CdZnTiSe$_4$ (space group I$\bar{4}$), +1.5% biaxial strain in the (001) plane / DFT (PBEsol) / computed band gap 0.82 eV
rhombohedral GeSe (space group R3m) / GW (G₀W₀@PBE) (remark: doubtful: the step to a band edge, which was taken from another method's bands, may not hold here) / computed band gap 0.16 eV; vs experimental value: GeSe (orthorhombic): band gap = 1.2 eV (approximate value)
TaNbV$_2$O$_{10}$ (space group Pm), -2.4% biaxial strain in the (100) plane / r2SCAN meta-GGA / computed band gap 2.22 eV
Sr$_2$ZrSnO$_6$ (space group P4/mcc) / DFT-LDA / computed band gap 3.08 eV